Computed values

Crystal; Symmetry; System; Method; Remark; Result
cubic Sc2Ni2O7; Fd-3m; Dy_Sc center, 1 in every 8 substituted; PBEsol; doubtful; "net spin moment of the cell 5.224 μB; largest spin moment on one atom 4.978 μB"
trigonal Bi2STeCl2; P3m1; Sb_Te center, Sb doping level: 25%; PBEsol+D3(BJ); doubtful: the moment doesn't fit the electron count, so bands are partly filled on this k-mesh; "net spin moment of the cell 0.555 μB; largest spin moment on one atom 0.103 μB"
cubic BaSnO3; Pm-3m; B substituting for Sn, 1 in 8; PBEsol; -; "net spin moment of the cell 1 μB; largest spin moment on one atom 0.194 μB"
trigonal ordered In0.625Ga0.375As; P3m1; Fe_Ga center, 1 in every 6 substituted; r²SCAN; -; "net spin moment of the cell 4.946 μB; largest spin moment on one atom 3.635 μB"
tetragonal Sr2CuSi2O7; P-421m; Bi_Cu center, 1 in every 4 substituted; PBEsol; -; "net spin moment of the cell 2 μB; largest spin moment on one atom 0.574 μB"
tetragonal Ti4RhCo; P4/mmm; neutral Vac_Rh center, 24 atoms per supercell; LDA; doubtful; net spin moment of the cell 0.000 μB
Ge7Si; Pm; neutral Ge interstitial, 64-atom cell; r²SCAN; doubtful: the moment doesn't fit the electron count, so bands are partly filled on this k-mesh; "net spin moment of the cell 0.608 μB; largest spin moment on one atom 0.115 μB"
tetragonal YFeC; P42/mmc; Sr_Y center, 1 in every 8 substituted; PBEsol; doubtful; net spin moment of the cell 9.285 μB
stannite Cu2ZnGeSe4; I-42m; Re substituting for Cu, 1 in 8; r²SCAN; doubtful: the moment doesn't fit the electron count, so bands are partly filled on this k-mesh; "net spin moment of the cell 0.750 μB; largest spin moment on one atom 0.370 μB"
trigonal Mg3Hg2ZnTe6; P3m1; As_Te center (next to 4 Hg), 1 in every 18 substituted; PBE0; doubtful: a missing or small moment may come from starting with too little spin, or none; "net spin moment of the cell 0.000 μB; largest spin moment on one atom 0.000 μB"
delafossite copper aluminum dioxide; R-3m; Pd_Al center, 1 in every 13 substituted; RS-DDH; -; net spin moment of the cell 1 μB
monoclinic Ga2AlN3; Pm; Mg_Al center (site 2 of 2), 1 in every 8 substituted; PBEsol; doubtful; "net spin moment of the cell 0.195 μB; largest spin moment on one atom 0.037 μB"
tetragonal lithium hexafluorogermanate; P42/mnm; Pb_Li center, 1 in every 8 substituted; SCAN+rVV10; -; "net spin moment of the cell 1 μB; largest spin moment on one atom 0.420 μB"
monoclinic CdGa5Al5O16; Cm; neutral Vac_Ga center (site 1 of 4), 27 atoms per supercell; PBEsol; -; "net spin moment of the cell 3 μB; largest spin moment on one atom 0.469 μB"
cubic ceric oxide; -; C_O center, C doping level: 6.25%; SCAN+rVV10; -; "net spin moment of the cell 2 μB; largest spin moment on one atom 0.814 μB"
hexagonal BaNbO3; P63/mmc; vanadium atom occupying a niobium lattice site, 1 in every 8 substituted; r2SCAN+D3(BJ); doubtful: the moment doesn't fit the electron count, so bands are partly filled on this k-mesh; "net spin moment of the cell 2.327 μB; largest spin moment on one atom 1.969 μB"
trigonal KBaVF6; P3m1; neutral K_i center, 27 atoms per supercell; PBEsol; -; "net spin moment of the cell 7 μB; largest spin moment on one atom 1.910 μB"
rhombohedral LiCaCl3; R3c; Y_Ca center, 1 in every 6 substituted; TM; -; "net spin moment of the cell 1 μB; largest spin moment on one atom 0.598 μB"
monoclinic Mg2Cd3SSe4; Cm; neutral Vac_Mg center (next to 3 S and 1 Se), 30 atoms per supercell; r²SCAN; doubtful: the moment doesn't fit the electron count, so bands are partly filled on this k-mesh; "net spin moment of the cell 1.556 μB; largest spin moment on one atom 0.251 μB"
Cs2SnSb2; C2/c; Se substituting for Sb, 1 in 12; r²SCAN; -; "net spin moment of the cell 1 μB; largest spin moment on one atom 0.135 μB"
YGaN2; P3m1; Sr substituting for Y, 1 in 9; r²SCAN; -; "net spin moment of the cell 1 μB; largest spin moment on one atom 0.568 μB"
rutile germanium(IV) oxide; P42/mnm; Mg_Ge center, 1 in every 8 substituted; LDA; doubtful: the moment doesn't fit the electron count, so bands are partly filled on this k-mesh; "net spin moment of the cell 0.813 μB; largest spin moment on one atom 0.062 μB"
wolframite-type scandium orthotantalate; P2/c; Ir_Ta center, Ir doping level: 25%; PBEsol; -; net spin moment of the cell 2 μB
tetragonal cadmium indium oxide; I41/amd; Ag_In center, 1 in every 8 substituted; PBEsol; -; "net spin moment of the cell 1.998 μB; largest spin moment on one atom 0.678 μB"
InGa7Se5S3; P1; Br substituting for S (site 3 of 3), 1 in 6; PBEsol+D3; doubtful: the moment doesn't fit the electron count, so bands are partly filled on this k-mesh; "net spin moment of the cell 0.778 μB; largest spin moment on one atom 0.070 μB"
rhombohedral SnZrBr6; R-3; Se_Br center, 1 in every 24 substituted; TASK; -; "net spin moment of the cell 0.999 μB; largest spin moment on one atom 0.271 μB"
cinnabar mercury(II) telluride; -; Fe_Hg center, 1 in every 12 substituted; LDA; -; "net spin moment of the cell 4.001 μB; largest spin moment on one atom 3.122 μB"
CrSbSe; P213; neutral Sb-on-Se antisite, 24-atom cell; TASK; -; "net spin moment of the cell 25 μB; largest spin moment on one atom 3.590 μB"
Cd2ZnSSe2; Pm; neutral Cd vacancy (site 1 of 4), 48-atom cell; r2SCAN+D3(BJ)-ATM; doubtful: the moment doesn't fit the electron count, so bands are partly filled on this k-mesh; "net spin moment of the cell 1.455 μB; largest spin moment on one atom 0.221 μB"
hexagonal IrCo6Pt; P-6m2; neutral N_i center, 24 atoms per supercell; BEEF-vdW; doubtful; net spin moment of the cell 32.91 μB
trigonal Hf2PtS4Se2; P3m1; As_Se center (next to 3 Hf), As doping level: 12.5%; DD-r2SCANH; doubtful; "net spin moment of the cell 0.000 μB; largest spin moment on one atom 0.000 μB"
21R-carborundum; -; Bi_Si center (site 2 of 7), Bi doping level: 4.76%; LDA; doubtful; "net spin moment of the cell 0.250 μB; largest spin moment on one atom 0.040 μB"